Computed values

According to r²SCAN, SnO₂ (P42/mnm) at a substitutional W doping level of 5.7×10²⁰/cm³ (2.08% of Sn positions) (periodic array of neutral dopants, at the undoped r2SCAN lattice, site symmetry mmm) (remark: not checked against measurements) has a mean bond distance between the tungsten atom and its first neighbours of 1.980 Å, a min. NN distance of W of 1.953 Å, a maximum W–ligand bond length of 1.994 Å, a W displacement from the substitutional site of 0.00 Å, a magnetic moment per dopant atom of 1 μ_B and an average nearest-neighbor distance of the replaced atom in the undoped crystal of 2.064 Å.